Q: What does transition-state theory on optB88-vdW//r2SCAN+rVV10 give for (2,4-dimethylpentadienyl)(ethylcyclopentadienyl)ruthenium adsorbed on a full inhibitor layer of butylphosphonic acid (bound by BuPO3H2 + OH* → PC4H10O3* + H2O; 3.4 per nm²), less one molecule per cell, on amorphous SiO2 with 4.1 OH per 100 Å² of surface (1.45 nm² cell, gas at 10 Pa) (remark: not checked against measurements; one patch of a glass that a learned potential made; the slab has a lower form; with estimated vibrations)?
A: The log10(equilibrium coverage) of the molecularly adsorbed species at 250 °C, as a fraction of sites and with reactions neglected is -3.2.